First-principles data

formula, symmetry, theory, absorption cross section per unit volume of a small sphere in water from 400 to 700 nm [μm²/μm³], absorption cross section per unit volume of a small sphere in water from 700 to 1350 nm [μm²/μm³]
monoclinic TiPt₃Al, C2/c, r2SCAN meta-GGA, 12, 4.5
PtZn2Ga, C2/m, r2SCAN meta-GGA, 13, 6.4
AgTe2Se, I4mm, r2SCAN+rVV10, 16, 1.3
tetragonal LaBi₂Cu₂O₄Te₂, I4/mmm, r2SCAN+rVV10, 8.0, 9.0
monoclinic KAu₃Si₂, C2/m, r2SCAN meta-GGA, 14, 3.1
InTe2, Cmcm, r2SCAN+rVV10, 14, 4.0
Sr4CuTi3O12, Im-3m, r2SCAN meta-GGA, 7.6, 11
orthorhombic NaLi₂In₆, Immm, r2SCAN meta-GGA, 11, 3.5
Sc2RhGa3, Fmmm, r2SCAN meta-GGA, 15, 4.8
half-Heusler ZrRuSb, -, r2SCAN meta-GGA, 5.6, 8.2
cubic Cu₄ZnIn, F-43m, r2SCAN meta-GGA, 15, 4.0
La2YCu6, P6/mmm, r2SCAN meta-GGA, 26, 3.0
DyPd2Ge2, I4/mmm, r2SCAN meta-GGA, 24, 6.5
tetragonal CaMgAg₂, P4/mmm, r2SCAN meta-GGA, 23, 4.0
BaIr2Zn2, I4/mmm, r2SCAN meta-GGA, 12, 2.7
Ca2RuCu3Ge4, P-4m2, r2SCAN meta-GGA, 23, 4.4
orthorhombic Y₆RhCu₅, Cmmm, r2SCAN meta-GGA, 28, 7.2
orthorhombic SrNiGa₄, Cmcm, r2SCAN meta-GGA, 15, 3.4
tetragonal Pd₇Ga₂Sn, I4/mmm, r2SCAN meta-GGA, 18, 4.4
tetragonal Mn₂RuIr, P4/mmm, r2SCAN meta-GGA, 6.8, 3.3
tetragonal Ti₃Ni₂Ru, P4/mmm, r2SCAN meta-GGA, 9.5, 6.3
orthorhombic Zr₃RuO, Cmcm, r2SCAN meta-GGA, 14, 5.0
6H perovskite NaBa₃Os₂O₉, -, r2SCAN meta-GGA, 8.5, 3.1
orthorhombic Ta₅W, Cmmm, r2SCAN meta-GGA, 16, 5.2
tetragonal SrRhCuSb₂, P4/nmm, r2SCAN meta-GGA, 22, 5.8
Ba2FeRhO6, Fm-3m, r2SCAN+U, 10, 5.5
tetragonal FePd₂Pt, P4/mmm, r2SCAN meta-GGA, 11, 3.5
orthorhombic LaY₄Te₅, Immm, r2SCAN+rVV10, 27, 18
tetragonal Ca₂Au₃Al₄Ge, P-4m2, r2SCAN meta-GGA, 21, 4.4
monoclinic ordered Hf₀.₅Ti₀.₅Si, P2₁/m, r2SCAN meta-GGA, 14, 5.1
LaNiRhB2C, I-4m2, r2SCAN meta-GGA, 16, 5.1
orthorhombic La₂CoAu, Amm2, r2SCAN meta-GGA, 20, 5.3